Calculated properties

1. K + Ru system (two neutral atoms in free space), b = 0 trajectory on the lowest electronic state found, as a function of relative translational energy: scalar-relativistic Hartree-Fock (remark: not checked against measurements) closest-approach distance at 1 eV 2.477 Å, closest-approach distance at 3 eV 2.074 Å, closest-approach distance at 10 eV 1.657 Å, closest-approach distance at 30 eV 1.351 Å, closest-approach distance at 100 eV 1.042 Å, closest-approach distance at 300 eV 0.808 Å
2. reaction Ru(cyclo[CH2CHCHCHCHCH])* → Ru* + cyclo[CH2CHCHCHCHCH]* on Ru/Si-terminated CsCl-type RuSi(110): harmonic transition-state theory on r2SCAN+rVV10//rev-vdW-DF2 (remark: the same calculation in rev-vdW-DF2 missed its lab check on barriers; a much lower path may exist; DFT didn't follow the whole path) log10(k1/s⁻¹), forward step, T = 200 °C -8.5, log10(k1/s⁻¹), forward step, T = 300 °C -4.9, log10(k1/s⁻¹), forward step, T = 400 °C -2.4, log10 of the backward rate constant in site⁻¹ s⁻¹ at 300 °C and unit coverages 5.3
3. amorphous Al2O3 with 7.2 OH/nm², inhibitor layer of pivalic acid (bound by tBuCOOH + OH* → C5H9O2* + H2O), 1.11 nm² slab cell, inhibitor loading 0.9 molecules/nm²: r2SCAN+rVV10 (remark: one patch of a glass that a learned potential made; the slab has a lower form) highest occupied level of the slab relative to vacuum -6.09 eV, vacuum-referenced conduction band minimum (CBM) of the slab -1.53 eV
4. hydrogenated amorphous silicon carbonitride (a-SiCN:H, 21 at.% H, Si46N32C26H28 cell), one Xe atom, bottleneck ring of one model cell (9 Si, 4 C, 5 N), center-to-nearest-atom distance 1.3 Å in the undisturbed glass, minimum contact distance 2.36 Å (Xe···H): r2SCAN+rVV10 (remark: the glass is a bond-switching model) hop length 6.4 Å, maximum net displacement of a glass atom in the jump over the barrier 0.8 Å, ΔE‡ for that one hop from the shallower to the deeper site (coarser settings) 2.56 eV, ΔE‡ for that one hop from the deeper to the shallower site (coarser settings) 3.85 eV
5. gaseous AlHPh⁻, singlet, anion of: hydrido(phenyl)aluminium: ωB97X-D3(BJ) Al–H distance (center to ligand) 1.696 Å, Al–C distance (center to ligand) 2.064 Å, angle subtended at Al by C and H 94 deg
6. gaseous PbH3, name: lead trihydride: ωB97X-D3(BJ) zero-point energy 0.456 eV
7. F interstitial in amorphous In-Ga-Zn-O (In:Ga:Zn = 2:2:1), Q = -1, fluoride ion, CN = 2, r(In–F) = 2.13/2.16 Å: r²SCAN (remark: a learned potential made the glass) highest harmonic wavenumber of the defect with the host atoms frozen 380 cm^-1, net Bader charge of that fluorine atom -0.79 e
8. gaseous CBr2I2, name: dibromodiiodomethane: ωB97X-D3(BJ) C–Br distance (center to ligand) 1.921 Å, C–I distance (center to ligand) 2.120 Å, bond angle ∠(Br–C–Br) 109 deg, angle subtended at C by Br and I 109 deg, bond angle ∠(I–C–I) 110 deg
9. gaseous Sn(NH2)3, name: triamidotin: B2GP-PLYP-D3(BJ)//ωB97X-D3(BJ) (remark: not checked against measurements; a structure keeps a stray imaginary mode) adiabatic ionisation energy 6.58 eV
10. In-Ga-O in the amorphous phase (In:Ga at. ratio 1:2), Ga atom (bonded to 4 O; 3.26 Å from the defect) at interstitial H (charge -1; as H on metal; nearest metals In at 1.9 Å, In at 1.9 Å, Ga at 2.7 Å, Ga at 2.8 Å and Ga at 3.3 Å): r²SCAN (remark: not checked against measurements; a learned potential made the glass; usually not the lowest form at this charge; without the cell's charged background, about 0.2 eV higher per unit of positive charge; with the core hole its sign may differ) initial-state Ga 1s binding energy relative to the average for gallium in the defect-free film 0.27 eV, initial-state Ga 1s core-level shift (CLS) from the same atom's binding energy in the pristine structure -0.10 eV
11. aqueous oxidation of the Si-H bond of Si(SiH3)(CH3)(OH)-H (a cluster model of silicon with carbon) by H2O2, extra explicit H2O: 3, etchant: 1 mol/L, reaction type: multistep oxidation: ωB97M-V/C-PCM//B3LYP-D4 (remark: this method missed its lab check) ΔG‡(25 °C, largest rise from reactants or any earlier minimum) 121.0 kJ/mol, per-bond log10 TST rate (rate in s⁻¹) for 1 M etchant at T = 25 °C -8.4
12. gas-phase dissociative electron attachment e⁻ + ZnMe(O2CH) → ZnMe + O2CH⁻: ωB97M-V//ωB97X-D3(BJ) (remark: not checked against measurements) thermochemical onset at 0 K 1.18 eV
13. amorphous indium gallium zinc oxide with an atomic ratio of In:Ga:Zn = 10:1:1, In atom (neighbours O at 2.06, 2.11, 2.12, 2.16 and 2.28 Å; nearest metal In at 3.09 Å), sample 1, generated by quenching, no defect introduced: r2SCAN ΔSCF (remark: not checked against measurements; a learned potential made the glass) In 3d core-level shift (CLS) from the mean In binding energy in the pristine film 0.07 eV
14. gas-phase dissociative electron attachment e⁻ + Te(NHMe)2 → Te(NHMe)⁻ + NHMe: r2SCAN-D4//ωB97X-D3(BJ) (remark: not checked against measurements) thermochemical onset at 0 K 0.31 eV
15. gas-phase dissociation SiMe(SiH3)⁺ → Si(SiH3)⁺ + CH3: ωB97M-V//ωB97X-D3(BJ) (remark: not checked against measurements) dissociation energy at 0 K 2.94 eV
16. alpha-quartz SiO2 (space group P3221), interstitial Li, charge 0, spin 1/2, about C1 symmetry, nucleus: Si with 4 O at 1.65 to 1.76 Å, with the most spin: DD-PBE0 on HSE06 geometries (remark: this charge is never the stable one; its structure isn't quite that of the measured centre; the isotropic part lacks core polarization) ²⁹Si a_iso -1050 MHz, b(²⁹Si) (A∥ = a + 2b) -41.7 MHz
17. wurtzite aluminium nitride, N(i), charge +2, spin 1/2, about C1 symmetry, nucleus: Al with 4 N at 1.82 to 1.93 Å, 1.93 Å from the atom with the most spin: HSE ²⁷Al CQ 21.2 MHz, EFG asymmetry parameter η 0.28, atomic spin population (Voronoi partitioning) 0.009 electrons, s-orbital spin population in the atom's PAW sphere 0.001 electrons, net p-electron spin within the atom's projector augmented-wave sphere 0.002 electrons, Nd↑ − Nd↓ in the atom's PAW sphere 0.003 electrons
18. amorphous Ta2O5 with 4.7 OH/nm², reaction O-H* + TaCl5 → O-TaCl4* + HCl (first ligand exchange), lateral cell area of 1.27 nm²: transition-state theory on ωB97M-V//r2SCAN+rVV10 (remark: r2SCAN+rVV10 missed its lab check on barriers; one patch of a glass that a learned potential made; other bonds change too; the products lie above the transition state) log10 of the rate constant in s⁻¹ from the adsorbed state at 100 °C 6.1, log10 of the rate constant in s⁻¹ from the adsorbed state at 200 °C 7.7, log10 of the rate constant in s⁻¹ from the adsorbed state at 300 °C 8.8, log10 of the rate constant in s⁻¹ from the adsorbed state at 400 °C 9.5
19. bare, unpassivated (110) RuAl, Al atom (bonded to C and 2 Cl, and to 2 Ru and Al of the surface) of intact adsorbed AlMeCl2, surface coverage 1.00 nm⁻²: r2SCAN+rVV10 (remark: at best metastable, as a reacted form is lower) d_Al-C 1.95 Å, d_Al-Cl 2.22 Å, shortest Al–Ru_surf bond distance 2.68 Å, longest Al–Ru(surf) bond length 2.69 Å, Al–Al bond length to the surface 2.73 Å, vertical position with respect to the top non-H surface atom prior to adsorption 2.2 Å
20. Si0.5Ge0.5(100)-(2×1) slab whose dimer atoms each carry one H, reaction Si-H* + Hf(NMe2)4 → Si-Hf(NMe2)3* + HNMe2 (ligand exchange on a hydrogen-ended surface), lateral cell area of 1.22 nm²: r2SCAN+rVV10 (remark: not checked against measurements; one random arrangement of the alloy) adsorption energy prior to reaction, negative for binding -0.69 eV, reaction energy ΔE, separated reactants → separated products -0.15 eV, reaction energy from separated reactants to adsorbed products, before desorption -0.47 eV, desorption energy of the volatile product 0.32 eV
21. cleavage of the IrO(OH)–OH bond in gas-phase IrO(OH)2: ωB97M-V//ωB97X-D3(BJ) (remark: not checked against measurements) BDE at 0 K 2.95 eV
22. gas-phase reaction AlH(CH3)I → AlHI + CH3: r2SCAN+rVV10//PBE0-D3(BJ) (remark: not checked against measurements) enthalpy of reaction at 298 K 313.3 kJ/mol
23. cubic YPd3S4 (space group #223), after r2SCAN structural relaxation: HSE06 + Boltzmann transport with a constant relaxation time (remark: the same calculation in r2SCAN missed its lab check on Hall coefficients for a constant mean free path; the mean Hall coefficient's sign depends on the scattering that is assumed) normal Hall coefficient at 295 K (low field, negative for n-type conduction) -4.76 ×10⁻¹⁰ m³/C
24. ferroelectric LiNbO3 (space group R3c), Si on Li's site, with the pure elements as reservoirs: rev-vdW-DF2 with HSE06 band edges (remark: not checked against measurements) defect formation energy at mid-gap -2.51 eV, favored charge state for the Fermi level at the gap center 3 e